Calculated properties

Task: estimate the r²SCAN result for Hf3Ir2In3 in P-62m.
Answer: electrons per atom (filled shells, In 5p) 2.3 and band centre from the Fermi level (filled shells, In 5p) -3.40 eV

Task: estimate the r2SCAN+U result for Ca3Mn3(AsO4)4 in P2_1/c.
Answer: electrons per atom (filled shells, O 2p) 5.1 and band centre from the valence band top (filled shells, O 2p) -3.54 eV